Calculated properties

[DFT (r2SCAN)] tetragonal AgZn3 (P-4m2): density ρ = 8.50 g/cm³, signed distance to the hull of all other phases (positive above) = 20 meV atom⁻¹, atomisation energy per atom = 1.84 eV per atom, D(EF) = 0.12 per eV per atom
[DFT (r2SCAN)] hexagonal LuTaB4(10-13) surface (P6/mmm): work function Φ = 3.9 eV